DFT results

ordered Ga0.4Al0.6N in #44, Cd_Al defect (site 2 of 2), 1 out of 15 | PET-OMat-S (machine-learned potential) | substitution energy: 5.2 eV
GaAl2P3 in #9 | HSE06 hybrid DFT | density: 2.936 g/cm³ | mean distance to the nearest neighbour: 2.366 Å | lattice constant a: 6.695 Å | lattice constant b: 11.60 Å | lattice constant c: 6.695 Å | β of the conventional cell: 109.5 °
CaSc2Pt3 in #123 | r2SCAN meta-GGA | lattice constant a: 3.291 Å | lattice constant c: 10.40 Å
SrCaSi in #216, (110)-oriented surface, slab thickness = 5.2 Å | MS-PBEl | calculated smallest direct gap: 0.766 eV
BaIr2In5 in #71, (100)-oriented surface, slab thickness = 6.5 Å | HSE06 hybrid DFT | calculated band gap: 0.0 eV
RuSn in #221, V_Ru[0] defect, 32-atom supercell | r2SCAN meta-GGA | calculated gap between filled and empty levels: 0.000 eV
ScInS3 in #36 | HSE06+D3 | lattice constant a: 3.870 Å | lattice constant b: 19.38 Å | lattice constant c: 6.318 Å | density: 3.587 g/cm³ | mean distance to the nearest neighbour: 2.465 Å | mean spacing of the layers: 9.691 Å
ordered Si0.5Ge0.5O2 in #82 | HSE06 hybrid DFT | onset of strong absorption (10 per μm): 7.953 eV | reflectance at 589 nm: 3.686 % | refractive index at 589 nm: 1.475 | extinction coefficient at 589 nm: 0.000 | refractive index at 193 nm: 1.604
La2Ru2Ga in C2/c | HSE06 hybrid DFT | energy of formation: -0.5 eV/atom
Hf3RuPd2 in #123 | PET-OMat-S (machine-learned potential) | volume: 18 Å³/atom
NbWAlC in P-3m1, Ge substituting for Al, 1 in 8 | r²SCAN+SOC | substitution energy: 0.7 eV
Rh2Ga5 in #15, (001)-oriented surface, slab thickness = 7.1 Å | r2SCAN meta-GGA | density of states within about 0.2 eV of the Fermi level: 0.331 states/eV per atom
Ti3Zn3N in #227, Cd_Zn defect (12-fold site), 1 out of 12 | DFT (PBEsol) | lattice constant a: 11.39 Å | mean distance from the doped site to its 12 nearest neighbours: 2.762 Å | change in volume per atom: 1.793 %
Ni2SnSb in #59, Cd_Sb defect, 1 out of 8 | r²SCAN+SOC | density of states within about 0.4 eV of the Fermi level: 0.470 states/eV per atom
Ra2GeO4 in I4/mmm, (001) surface, 6.7 Å film | HSE06 hybrid DFT | surface energy: 0.2 J/m2
Y4Au3Zn in #123, Mg_Zn defect, 1 out of 4 | r²SCAN+rVV10 (remark: doubtful: it includes the strain energy of another functional's geometry) | substitution energy: 0.7 eV